r2SCAN run on Be2InSi2N5 in #7 finished: total magnetic moment per atom = 0.00 μ_B/atom
r2SCAN+rVV10 run on AgI in P-421m finished: total magnetic moment per atom = 0.00 μ_B/atom
r2SCAN run on Hf-Co-Al compound Hf2Co2Al in #127 finished: total magnetic moment per atom = 0.00 μ_B/atom
r2SCAN+rVV10 run on yttrium bismuth iridium oxide (YBiIrO5) in #12 finished: total magnetic moment per atom = 0.00 μ_B/atom
r2SCAN run on Cm6NiSb2 in P-62m finished: E_form = -0.66 eV/atom
r2SCAN run on GeSe2S(10-1) slab in #2 finished: surface energy per unit area = 0.05 J/m^2
r2SCAN run on Ba2NiRuTe6 in P-1 finished: atomic volume = 32.2 A^3/atom
r2SCAN+U run on titanium niobium oxide (Ti2NbO5) in #1 (remark: the magnetic order is undecided) finished: total magnetic moment per atom = 0.12 μ_B/atom